1. SrV10O15 (Cmce): r²SCAN+U computed Kane energy at the minimum direct band gap 0.00 eV, computed optical absorption edge minus bandgap 0.05 eV, Δn at 589 nm 0.415, refractive index at 589 nm 2.07
2. CsGaSnS4 (P2/c): r²SCAN+rVV10 computed Kane energy at the minimum direct band gap 0.00 eV
3. Ag7HgZrNb7O24 (R3), gap: HSE06, wavelength: 589, thickness: 500: DFT (r2SCAN) computed Kane energy at the minimum direct band gap 0.00 eV
4. NbBO4 (I41/amd), gap: HSE06, wavelength: 400, thickness: 500: DFT (r2SCAN) computed Kane energy at the minimum direct band gap 0.06 eV
5. CaYFeO4 (Cmc21), gap: G0W0, wavelength: 193, thickness: 500: r²SCAN+U computed Kane energy at the minimum direct band gap 0.12 eV
6. zinc blende CuH: DFT (r2SCAN) computed Kane energy at the minimum direct band gap 4.83 eV
7. Fe2CrVO6 (R3): r²SCAN+U computed Kane energy at the minimum direct band gap 0.02 eV, computed optical absorption edge minus bandgap 0.08 eV, Δn at 589 nm 0.013, refractive index at 589 nm 2.75
8. HgGa2Te4 (P212121): r²SCAN+rVV10 computed Kane energy at the minimum direct band gap 2.49 eV, computed optical absorption edge minus bandgap 0.30 eV
9. ZnGa4Se5 (Cmcm): DFT (r2SCAN) computed Kane energy at the minimum direct band gap 2.27 eV
10. LaMoO3 (Pnma): r²SCAN+U computed Kane energy at the minimum direct band gap 0.04 eV, computed optical absorption edge minus bandgap 0.31 eV, Δn at 589 nm 0.045, refractive index at 589 nm 2.39
11. K2Se5 (C2/m), gap: HSE06, wavelength: 589, thickness: 100: DFT (r2SCAN) computed Kane energy at the minimum direct band gap 0.19 eV
12. Lu2ZnS4 (R-3m), gap: HSE06, wavelength: 400, thickness: 500: DFT (r2SCAN) computed Kane energy at the minimum direct band gap 0.67 eV
13. K2NiTe2 (Immm): r²SCAN+rVV10 computed Kane energy at the minimum direct band gap 0.00 eV
14. Ta2V4O9 (P321): r²SCAN+U computed Kane energy at the minimum direct band gap 0.06 eV, computed optical absorption edge minus bandgap 0.05 eV, Δn at 589 nm 0.351, refractive index at 589 nm 3.45
15. W15Te6Se14S10 (P-6): DFT (r2SCAN) computed Kane energy at the minimum direct band gap 0.00 eV
16. Li3Cu3SeS2 (Cmcm): r²SCAN+rVV10 computed Kane energy at the minimum direct band gap 3.99 eV